DFT results

Q: What does r2SCAN+rVV10 give for H2O adsorbed on a full inhibitor layer of butyl(dimethylamino)dimethylsilane (bound by SiMe2(nBu)(NMe2) + H* → SiC6H15* + C2H7N; 2.5 per nm²) on amorphous HfO2 surface bearing 6.7 OH groups per nm² (1.19 nm² cell) (remark: this method missed its lab check on layers' densities and losses; one patch of a glass that a learned potential made)?
A: The molecular adsorption energy (negative if bound) is -1.08 eV.

Q: What does r2SCAN+rVV10 give for MoCl5 adsorbed on a full inhibitor layer of methanesulfonic acid (bound by MeSO3H → CH3SO3* + ½ H2; 5.6 per nm²), less one molecule per cell, on clean TiN(100) (1.78 nm² cell) (remark: not checked against measurements; the adsorbed precursor is ionized, so this holds only at about one per cell)?
A: The molecular adsorption energy (negative if bound) is -1.61 eV.

Q: What does optB88-vdW//r2SCAN+rVV10 give for H2O adsorbed on a full inhibitor layer of butanoic acid (bound by nPrCOOH → C4H7O2* + ½ H2; 6.3 per nm²) on clean Ru(0001) (1.57 nm² cell) (remark: r2SCAN+rVV10 missed its lab check on layers' densities and losses; includes a rearrangement of the surface)?
A: The molecular adsorption energy (negative if bound) is -0.79 eV.

Q: What does RPBE//r2SCAN+rVV10 give for H2 adsorbed on a full inhibitor layer of benzenethiol (bound by PhSH → C6H5S* + ½ H2; 2.0 per nm²) on clean W(110) (1.48 nm² cell) (remark: r2SCAN+rVV10 missed its lab check on layers' densities and losses)?
A: The molecular adsorption energy (negative if bound) is 0.05 eV.

Task: estimate the HSE06-D3(BJ)//r2SCAN+rVV10 result for bis(ethylcyclopentadienyl)ruthenium adsorbed on a full inhibitor layer of aniline (bound by aniline → C6H6N* + H*; 1.4 per nm²) on dehydrated amorphous SiO2 with 1.4 free OH groups per nm² and strained, exposed Si atoms (1.45 nm² cell) (remark: not checked against measurements; one patch of a glass that a learned potential made; the slab has a lower form).
Answer: molecular adsorption energy (negative if bound) -1.06 eV

Task: estimate the rev-vdW-DF2//r2SCAN+rVV10 result for tetrakis(dimethylamido)hafnium adsorbed on a full inhibitor layer of butylphosphonic acid (bound by BuPO3H2 → PC4H10O3* + H*; 2.8 per nm²), less one molecule per cell, on wurtzite CoO(0001) with 5.7 bridging OH per nm² (a model of cobalt's native oxide) (1.40 nm² cell) (remark: not checked against measurements; includes a rearrangement of the surface; this method nearly closes the oxide's gap).
Answer: molecular adsorption energy (negative if bound) -1.08 eV

Q: What does r2SCAN+rVV10 give for bis(cyclopentadienyl)ruthenium adsorbed on β-Si3N4(0001) surface terminated with 6.0 Si-H and 6.0 NH groups per nm² (1.50 nm² cell) (remark: not checked against measurements)?
A: The molecular adsorption energy (negative if bound) is -0.63 eV.

Task: estimate the optB88-vdW//r2SCAN+rVV10 result for bis(ethylcyclopentadienyl)ruthenium adsorbed on a full inhibitor layer of 1,3-diisopropylimidazol-2-ylidene (bound by IiPr → IiPr*; 1.3 per nm²), less one molecule per cell, on clean Cu(111) (1.48 nm² cell) (remark: not checked against measurements).
Answer: molecular adsorption energy (negative if bound) -1.36 eV